DFT-HSE06 gives AgNi2IO6 (R3) (+1% biaxial strain in the (0001) plane) (remark: not the ground state) a calculated Eg of 2.12 eV.
PBEsol+D3 predicts that C32H16O6 (P21/c) (at 2 GPa) has a calculated Eg of 0.75 eV.
HSE12s gives ZrV2 (P6/mmm) a calculated Eg of 0.00 eV. In the lab, ZrV2 (Fd-3m) shows a band gap of 0 eV (a metal, no gap).
DFT-r2SCAN gives Ga5N3P2 (R3m) a calculated Eg of 0.00 eV.
DFT-HSE06 gives PbVS3 (Cmc2_1) a calculated Eg of 1.43 eV.
MS-B86bl predicts that MnCo3Pt2Ni2 (P-4m2) (at 8 GPa) has a calculated Eg of 0.00 eV.
B3LYP predicts that ScTaO4 (Cmmm) (+1% uniaxial strain along [010]) has a calculated Eg of 4.10 eV.
LDA (VWN) gives ZnTaNi2 (P4/mmm) (on the lattice of MgTaNi2) a calculated Eg of 0.00 eV.
HSE06+D3(BJ) gives C24H28N2O4 (C2/c) (at 2 GPa) a calculated Eg of 2.16 eV.
r2SCAN0 gives In2GaP3 (P-4m2) a calculated Eg of 2.51 eV.
SOGGA gives CaAu4As2 (R-3m) a calculated Eg of 0.00 eV.
HISS predicts that Sc4W3S (Cmmm) has a calculated Eg of 0.00 eV.
DFT-r2SCAN predicts that TaTiSi3C5 (Cm) (+2% uniaxial strain along [001]) has a calculated Eg of 0.00 eV.
MGGAC gives Mn2ZnAu3 (Cmmm) a calculated Eg of 0.00 eV.
DFT (LDA) gives CsScHgF6 (P312) a calculated Eg of 3.36 eV.
DFT-HSE06 predicts that AgCdGaTe2Se (Cc) (-1.5% biaxial strain in the (100) plane) has a calculated Eg of 1.01 eV.
PBEsol+DMFT predicts that MgCuZn2O4 (I-42m) (at 4 GPa) has a calculated Eg of 3.31 eV.
DFT-HSE06 predicts that NaSnF2I (P21/m) has a calculated Eg of 3.71 eV.
optB88-vdW predicts that GeClI (Pnma) has a calculated Eg of 2.44 eV.
sX-LDA predicts that Ca2SnO4 (Pbam) (+3% biaxial strain in the (100) plane) has a calculated Eg of 3.91 eV. When unstrained Ca2SnO4 (Pbam) is measured, the band gap is 5.05 eV.
DD-PBE0 predicts that Cs2YScSe4 (P-3m1) has a calculated Eg of 2.60 eV.
DFT-PBEsol predicts that Fe5Al2C3 (R-3m) has a calculated Eg of 0.00 eV.
r2SCAN0 gives Sr3Ga3Ge2NbO14 (P321) a calculated Eg of 6.34 eV.
rVV10 predicts that Hf3TaSe8 (P-3m1) has a calculated Eg of 0.00 eV.